single Mn atom on freestanding pristine monolayer 1H-TaS₂ | r²SCAN+rVV10 on rev-vdW-DF2 geometries (remark: this method missed its lab check; noisy, as this method makes the sheet falsely magnetic) | E_sheet + E_free atom − E_sheet+atom at the most stable site 3.35 eV | saddle-point energy for permeation relative to the free atom 0.55 eV
single Fe atom on freestanding pristine monolayer 1H-WS₂ | r²SCAN+rVV10 (remark: this method missed its lab check) | E_sheet + E_free atom − E_sheet+atom at the most stable site 1.65 eV | saddle-point energy for permeation relative to the free atom 0.96 eV | relative energy of the deepest site (zero: Fe atom in its bulk) 3.23 eV | energy change on moving one Fe atom from the bulk to the transition state for crossing the sheet 5.84 eV
Cu [Fm3̄m], substitutional-interstitial F-H pair (F on the Cu site), 108-site supercell, pair distance 2.09 Å, no shared host neighbors, H coordinated to 3 Cu | PBEsol on rescaled r²SCAN geometries (remark: not checked against measurements) | pair binding energy (positive when binding is favorable) 0.029 eV
one Zn atom on free-standing nanoporous graphene with a F-terminated one-ring pore (6 C atoms removed, 6 rim atoms each bonded to one F) | rev-vdW-DF2 on r²SCAN+rVV10 geometries (remark: the same calculation in r2SCAN+rVV10 missed its lab check; a lower state that displaces an atom of the sheet isn't counted; a site away from the opening is lower) | E_sheet + E_free atom − E_sheet+atom at the most stable site 0.08 eV | energy of the most strongly bound site measured from the adatom state on the pristine sheet 0.05 eV
one In atom on free-standing graphene with a trivacancy | HSE06+rVV10 on r²SCAN+rVV10 geometries (remark: the same calculation in r2SCAN+rVV10 missed its lab check) | E_sheet + E_free atom − E_sheet+atom at the most stable site 3.59 eV | saddle-point energy for permeation relative to the free atom -2.48 eV | energy of the most strongly bound site measured from the adatom state on the pristine sheet -2.65 eV | energy of the penetration transition state referenced to the adatom on the pristine sheet -1.54 eV
one Ti atom adsorbed on 4% biaxially tensile-strained free-standing monolayer h-BN with a single B vacancy | HSE06+rVV10 on r²SCAN+rVV10 geometries (remark: the same calculation in r2SCAN+rVV10 missed its lab check) | E_sheet + E_free atom − E_sheet+atom at the most stable site 11.92 eV | saddle-point energy for permeation relative to the free atom -11.43 eV | energy of the most strongly bound site measured from the adatom state on the pristine sheet -11.02 eV | energy of the penetration transition state referenced to the adatom on the pristine sheet -10.53 eV
Al [Fm3̄m], defect pair of interstitial nitrogen and off-center fluorine substituting for aluminum, 108-site supercell, F–N distance 2.46 Å, 2 shared host neighbors, F coordinated by 3 Al and N by 4 Al | PBEsol on rescaled r²SCAN geometries (remark: not checked against measurements; takes r2SCAN's k-mesh correction, which is too large for this functional; may include binding to the vacancy beside F; the interaction reaches far, so further shells and periodic images may matter) | pair binding energy (positive when binding is favorable) 0.261 eV
one S atom on free-standing pristine hexagonal bilayer SiO2 | RPBE-D3(0) on r²SCAN+rVV10 geometries (remark: barely checked against measurements) | BE at the most stable site (vs. gas-phase atom, positive if bound) 0.06 eV
single Sr atom on freestanding pristine monolayer 1H-TaS₂ | r²SCAN+rVV10 on rev-vdW-DF2 geometries (remark: this method missed its lab check; noisy, as this method makes the sheet falsely magnetic) | E_sheet + E_free atom − E_sheet+atom at the most stable site 5.00 eV | saddle-point energy for permeation relative to the free atom 1.80 eV
Zr on free-standing graphene with a 21.8° tilt GB (5-7 defects) | rev-vdW-DF2 on r²SCAN+rVV10 geometries (remark: the same calculation in r2SCAN+rVV10 missed its lab check) | E_sheet + E_free atom − E_sheet+atom at the most stable site 3.24 eV | saddle-point energy for permeation relative to the free atom 1.74 eV | energy of the most strongly bound site measured from the adatom state on the pristine sheet -1.09 eV | energy of the penetration transition state referenced to the adatom on the pristine sheet 3.89 eV
single Mn atom on free-standing monolayer 1H-WS₂ with a V_WS6 vacancy complex (one W and its six S neighbours missing) | rev-vdW-DF2 on r²SCAN+rVV10 geometries (remark: the same calculation in r2SCAN+rVV10 missed its lab check; the empty opening is metastable) | E_sheet + E_free atom − E_sheet+atom at the most stable site 5.66 eV | energy of the most strongly bound site measured from the adatom state on the pristine sheet -5.22 eV
single Zr atom on freestanding pristine monolayer 1H-MoTe₂ | HSE06+rVV10 on r²SCAN+rVV10 geometries (remark: the same calculation in r2SCAN+rVV10 missed its lab check) | E_sheet + E_free atom − E_sheet+atom at the most stable site 6.34 eV